Computed values

compound  symmetry  case  functional  lattice strain perpendicular to the (001) planes [%]
Na2UF8  I4/mmm  +3.6% biaxial strain in the (001) plane  hybrid DFT (HSE06)  -1.409